Calculated properties

According to r2SCAN, a (0001) slab of Ca2NF (space group R-3m) has an IP of 3.55 eV.

At the r2SCAN+rVV10 level, Sb2AsS2 (space group C2/m) shows a bulk modulus B of 34 GPa.

At the r2SCAN level, Hf3Rh4 (space group R-3) shows a heat of formation of -0.95 eV atom⁻¹.

According to r2SCAN, La2B4O9 (space group P-1) has a volume of 10.3 Å³ per atom.

At the r2SCAN+rVV10 level, ReTe2 (space group P-1) shows a mass per unit volume of 9.36 g cm⁻³, an E_compound − E_competing phases of 64 meV per atom and an atomization energy per atom of 4.35 eV atom⁻¹. Experimentally, ReTe2 (orthorhombic, Pbca) has a density of 9.712 g/cm³ (calculated from lattice constants).

At the r2SCAN+rVV10 level, V_S× in ZnIn4P4S (space group R3m) shows a change in net spin moment caused by a single vacancy of 0.00 Bohr magnetons.

According to r2SCAN, Bi5Os2O12 (space group C2/m) has a theoretical smallest valence-to-conduction band separation at the same k-point of 0.26 eV.

According to r2SCAN, a (100) slab of Cu3HfTe4 (space group P-43m) has an oxygen adsorption energy calculated with the r²SCAN functional of 0.57 eV, a CO adsorption energy (r2SCAN) of -1.34 eV and a ΔE(O*) − ΔE(CO*) computed with r2SCAN of 1.92 eV.

According to r2SCAN+rVV10, a (20-3) slab of CrGa15Bi8P8 (space group C2) has a γ_surf of 0.72 J/m2.

According to HSE06+D3, BiInO4 (space group P21/c) has a magnetic moment per atom of 0.00 μB/atom.

According to HSE06, SrZnSnSe4 (space group Fdd2) has a theoretical smallest valence-to-conduction band separation at the same k-point of 2.58 eV and a theoretical Eg (with SOC) of 2.48 eV. Measurements on SrZnSnSe4 (orthorhombic) find a band gap of 2.14 eV.

At the r2SCAN+rVV10 level, a (021) slab of YGaS3 (space group Cmcm) shows a γ_surf of 0.57 J/m2.